Al9Ga6RuSc16 (Fm-3m) was studied in DFT (r2SCAN), where its elastic shear modulus equals 42 GPa and its Young's modulus equals 108 GPa.
Within r2SCAN+rVV10, Fe3Bi2O7 (P2_1) is found to have a volume of 14 Å³/atom.
GaScO2 (Cmcm) was studied in DFT (r2SCAN), where its formation energy from the elements equals -2.6 eV atom⁻¹.
CuFeSc2O5 (P-6m2) was studied in hybrid DFT (HSE06), where its largest local moment equals 3.83 μ_B, its magnetic polarization J equals 0.00 T and its energy by which FM order is favored over the best competing order equals -224 meV per magnetic atom.
ScBiTe3 (P4/nmm) was studied in r2SCAN+rVV10, where its formation energy from the elements equals -0.6 eV atom⁻¹.
Within diffusion Monte Carlo on cohesion (with LDA's fixed nodes), Y11Sb5O28 (Pm) is found to have a DMC cohesive energy of 6.30 eV atom⁻¹.
Within DFT (r2SCAN), NiWSi (Pnma) is found to have a bulk modulus B of 265 GPa.
the Ni3MgS4 (10-14) surface (R-3m) was studied in DFT (r2SCAN) (remark: may be polar), where its specific surface energy equals 1.1 J m⁻².